First-principles data

Crystal & Symmetry & Case & Method & Remark & Result \\
\hline
tetragonal HfTi$_{4}$C$_{5}$ & I4/m, #87 & - & r2SCAN meta-GGA & - & ΔE$_{f}$ -1.03 eV atom⁻¹ \\
tetragonal VMnNi$_{14}$ & P4/mmm, #123 & - & r2SCAN meta-GGA & doubtful & cell parameter a 4.960 Å; c lattice constant 7.021 Å \\
Nb4W2RuCu & R-3m & Ta substituting for W, 1 in 8 & r2SCAN+SOC & doubtful: it includes the strain energy of another functional's geometry & substitution energy 0.07 eV \\
cubic MgTiZn$_{2}$(110) slab & Fm$\bar{3}$m, #225 & slab thickness = 6.7 Å & mBEEF & - & density of electronic states g(E) within roughly 0.2 eV on either side of the Fermi level 0.669 states/eV per atom \\
orthorhombic In$_{5}$GaAs$_{4}$Sb$_{2}$ & Pmm2, #25 & neutral In vacancy defect (v$_{\mathrm{In}}$) (site 1 of 5), 24-atom supercell & r2SCAN meta-GGA & doubtful: the moment doesn't fit the electron count, so bands are partly filled on this k-mesh & cell spin magnetic moment 1.148 μ_B; largest on-site spin moment 0.263 μ_B \\
tetragonal MnPt$_{5}$As & P4/mmm, #123 & - & BEEF-vdW & - & theoretical bandgap 0.00 eV \\
trigonal Co$_{7}$Cu$_{3}$ & P3m1, #156 & Ni dopant on a Co site (Ni$_{\mathrm{Co}}$) (site 7 of 7), Ni doping level: 14.3% & WC & - & density of electronic states g(E) within roughly 0.4 eV on either side of the Fermi level 0.871 states/eV per atom; spin polarization around the Fermi energy -55.23 %; cell spin magnetic moment 10.13 μ_B; largest on-site spin moment 1.667 μ_B \\
trigonal CsAgZrF$_{6}$ & P312, #149 & - & r2SCAN meta-GGA & doubtful & c lattice constant 6.061 Å \\
tetragonal Ga$_{5}$As$_{4}$Sb & I$\bar{4}$m2, #119 & neutral Ga-on-As antisite (Ga$_{\mathrm{As}}$) (site 2 of 2), 30-atom supercell & r2SCAN meta-GGA & - & average outward movement of the atoms coordinating the defect site -0.029 Å; maximum host-atom displacement 0.071 Å \\
LaY3Si4 & Amm2 & - & MACE-MPA-0 (machine-learned potential) & - & transverse elastic wave velocity in the polycrystal 3.409 km/s; θ$_{D}$ from elastic constants 395.5 K \\
cubic Nb$_{3}$Ir & Pm$\bar{3}$n, #223 & Mn dopant on a Nb site (Mn$_{\mathrm{Nb}}$), 1 in every 24 substituted & r2SCAN meta-GGA & doubtful & substitution energy 0.55 eV \\
LiAlSe2 & I-42d & (1 1 0) surface, 10.3 Å thick film & LAK & - & electron affinity (EA) 3.07 eV \\
rhombohedral ScBiO$_{3}$ & R$\bar{3}$, #148 & neutral Sc vacancy defect (v$_{\mathrm{Sc}}$), 30-atom supercell & LAK & - & cell spin magnetic moment 1 μ_B; largest on-site spin moment 0.183 μ_B \\
hexagonal Mg$_{2}$Ga(0001) slab & P6$_{3}$/mmc, #194 & slab thickness = 14.4 Å & MS2 & - & specific surface energy 0.61 J m-2 \\
trigonal Sr$_{2}$AuIn$_{6}$ & P$\bar{3}$m1, #164 & Ag dopant on an In site (Ag$_{\mathrm{In}}$), 1 in every 36 substituted & DFT (PBEsol) & - & density of electronic states g(E) within roughly 0.4 eV on either side of the Fermi level 0.506 states/eV per atom \\
hexagonal Sc$_{3}$Ru$_{2}$PdIn$_{3}$(10$\bar{1}$0) slab & P$\bar{6}$2m, #189 & slab thickness = 6.6 Å & optB88-vdW & - & WF 3.89 eV \\
trigonal BaScP$_{2}$O$_{8}$ & P$\bar{3}$m1, #164 & Sb dopant on a P site (Sb$_{\mathrm{P}}$), 1 in every 6 substituted & DFT (PBEsol) & - & density of electronic states g(E) within roughly 0.4 eV on either side of the Fermi level 0.702 states/eV per atom \\
tetragonal TiTa$_{4}$Nb$_{5}$(110) slab & P4/mmm, #123 & slab thickness = 9.3 Å & HSE06 hybrid DFT & - & theoretical bandgap 0.00 eV \\
Ca5Pd4Au & P4/mmm & neutral Ca-on-Pd antisite (next to 8 Ca and 6 Pd), 40-atom cell & BEEF-vdW & - & density of electronic states g(E) within roughly 0.4 eV on either side of the Fermi level 0.411 states/eV per atom \\
HgTe & P3221 & Bi substituting for Hg, 1 in 12 & MACE-MPA-0 (machine-learned potential) & - & substitution energy -0.06 eV \\
monoclinic Ni$_{3}$GeSi$_{2}$ & P2$_{1}$/m, #11 & neutral Ge-on-Ni antisite (Ge$_{\mathrm{Ni}}$) (next to 1 Ge, 4 Ni and 5 Si), 24-atom supercell & r2SCAN meta-GGA & - & density of electronic states g(E) within roughly 0.4 eV on either side of the Fermi level 0.404 states/eV per atom \\
trigonal In$_{2}$Ga$_{4}$N$_{5}$As & P3, #143 & - & HSE12s & - & theoretical max. energy gap near E$_{F}$ 1.804 eV; theoretical E$_{LUMO}$ − E$_{HOMO}$ 1.804 eV \\
Mg14MnBi & P-6m2 & neutral Mg vacancy (next to 12 Mg), 32-atom cell, from the pure elements & HSE06 hybrid DFT & doubtful: it includes the strain energy of another functional's geometry & defect formation energy 0.82 eV \\
monoclinic Ga$_{2}$BP$_{3}$ & Cm, #8 & - & DFT (PBEsol) & - & minimum optical phonon frequency ω$_{min}$ at the Γ point (imaginary modes negative) 97.37 cm-1 \\